According to revTPSS, trigonal B3P2Sb (P3m1) ((0001)-plane biaxial strain: +0.75%) has a total energy per atom referenced to zero strain of 1.596 meV/atom and a mean biaxial stress (tension positive) of 2.519 GPa. According to LDA, PbSn2Se3 (P-3m1) has a theoretical band gap E_g of 0.0 eV. According to vdW-DF2, cubic IrRhHgGa (F-43m) has a V/N of 18 Å³ per atom. According to r2SCAN, hexagonal ScAgGa (P-6m2) has a V/N of 18 Å³ per atom. According to AM05, WRuIrCu (Pmmm) has a formation energy of 0.1 eV/atom. At the r2SCAN level, orthorhombic Hf5Au (Cmmm) shows a min. optical phonon freq. at Γ (imag. as negative) of 64.51 cm⁻¹. At the HSE06 level, orthorhombic In3AlP3Sb (Pmm2) shows a formation energy of -0.3 eV/atom. According to r²SCAN+D4, CsCl-type potassium hydride ((001)-plane biaxial strain: -2.4%) has a static relative permittivity of 9. At the vdW-DF2 level, InGaB2N4 (I-42m) (+0.8% biaxial strain in the (110) plane) shows a V/N of 10 Å³ per atom. According to LDA, orthorhombic WMoRhPt (Pmmm) has a min. optical phonon freq. at Γ (imag. as negative) of 112.0 cm⁻¹. According to HSE06, monoclinic Li2Tl2STe3 (C2) ((001)-plane biaxial strain: -1%) has a min. optical phonon freq. at Γ (imag. as negative) of 41.78 cm⁻¹. According to PET-OMat-S (machine-learned potential), orthorhombic dicobalt carbide (Pnnm) ((001)-plane biaxial strain: -0.75%) (remark: without LO-TO splitting) has a maximum zone-center phonon frequency (no LO-TO splitting) of 672 cm⁻¹. According to r2SCAN, tetragonal ZrRuPdGa (I-4m2) has a room-temperature resistivity of 19 micro-ohm cm. At the PBEsol level, tetragonal Mg2SiS4 (I-42m) shows a theoretical smallest valence-to-conduction band gap at the same k-point of 3.822 eV. At the PBEsol level, hexagonal W2Al (P63/mmc) shows a c-axis resistivity scaling figure of merit (ρ_0λ) of 9.554 10⁻¹⁶ Ω m². At the HSE06 level, hexagonal Ti4O2PSe (P-6m2) (in the unit cell of Ti4C2PSe) shows a density of electronic states g(E) within roughly 0.2 eV on either side of the Fermi level of 0.529 states/eV per atom. At the PBEsol level, cubic BaWF6 (Fm-3m) (uniaxial strain ∥ [001]: -1%) shows a total energy per atom referenced to zero strain of 0.785 meV/atom and a tension-positive uniaxial stress of -1.221 GPa. According to MACE-MPA-0 (machine-learned potential), tetragonal MgNbGa2 (P4/mmm) (remark: without LO-TO splitting) has a maximum zone-center phonon frequency (no LO-TO splitting) of 295 cm⁻¹. According to r2SCAN, TiCo3 (R-3m) (remark: doubtful) has a unit cell dimension a of 5.072 Å, a cell length c of 6.211 Å, a crystallographic density D_x of 8.088 g/cc, a ⟨d_NN⟩ of 2.536 Å and an average distance from Ti to its 12 nearest neighbors of 2.536 Å. At the PBEsol level, trigonal TiTaAlC (P-3m1) shows a formation energy of -0.7 eV/atom. At the PBEsol level, monoclinic KCuH2 (C2/m) shows a unit cell dimension a of 11.05 Å, a b-axis lattice constant of 4.617 Å, a cell length c of 5.607 Å, a crystallographic density D_x of 2.811 g/cc, a ⟨d_NN⟩ of 1.980 Å and a conventional unit-cell parameter β of 120.2 degrees. At the HSE06+D3(BJ) level, triclinic H2SeCl (P1) shows a theoretical band gap E_g of 4.1 eV. According to PBEsol, rhombohedral Sc2InAl2N5 (R-3m) ((0001)-plane biaxial strain: -1.2%) (remark: without LO-TO splitting) has a maximum zone-center phonon frequency (no LO-TO splitting) of 725 cm⁻¹. According to HSE06, orthorhombic LaAuSe2 (Pnnm) has a V/N of 29 Å³ per atom.